Computed values

crystal & system & method & remark & result \\
\hline
amorphous Ga-Zn oxide (Ga:Zn = 2:1) & O atom (bonded to 2 Ga and 1 Zn; 2.62 Å from the defect) at interstitial H (charge -1; as H on metal; nearest metals Ga at 1.6 Å, Ga at 2.5 Å, Zn at 2.6 Å, Ga at 2.9 Å and Ga at 3.1 Å) & r2SCAN meta-GGA & such values missed their lab check; a learned potential made the glass; usually not the lowest form at this charge & nuclear quadrupole coupling constant C_Q of ¹⁷O 5.54 MHz; quadrupolar asymmetry 0.11 \\
amorphous In-Ga-Zn-O (In:Ga:Zn = 1:2:1) & O atom (bonded to 1 In, 1 Ga and 2 Zn; 3.86 Å from the defect) at interstitial H (charge +1; as a hydroxyl; nearest metals Ga at 2.5 Å, Ga at 2.5 Å, Zn at 2.9 Å, In at 3.0 Å and In at 4.0 Å) & HSE06 on r²SCAN geometries & such values missed their lab check; a learned potential made the glass; includes a lasting rearrangement of the glass; the sign means little, as η is near 1 & nuclear quadrupole coupling constant C_Q of ¹⁷O -3.65 MHz \\
amorphous In-Ga oxide (In:Ga = 1:2) & O atom (bonded to 1 In and 2 Ga; 2.56 Å from the defect) at an O vacancy holding one H (charge -1; as H on metal; the missing O was bonded to 1 In and 2 Ga; nearest metals Ga at 1.7 Å, Ga at 1.9 Å, In at 2.2 Å, In at 3.2 Å and Ga at 3.5 Å) & r2SCAN meta-GGA & such values missed their lab check; a learned potential made the glass; the structure isn't a minimum in HSE06; metals trap two of the electrons, and in HSE06 such forms are almost never as stable as charge +1 & nuclear quadrupole coupling constant C_Q of ¹⁷O 5.17 MHz; quadrupolar asymmetry 0.63 \\
amorphous Ga-Zn oxide (Ga:Zn = 5:1) & O atom (bonded to 2 Ga and 1 Zn; 3.89 Å from the defect) at interstitial H (charge -1; as a hydroxyl; nearest metals Zn at 2.5 Å, Ga at 2.5 Å, Ga at 2.6 Å, Ga at 2.6 Å and Ga at 2.8 Å) & r2SCAN meta-GGA & such values missed their lab check; a learned potential made the glass; metals trap two of the electrons & nuclear quadrupole coupling constant C_Q of ¹⁷O 5.43 MHz; quadrupolar asymmetry 0.38 \\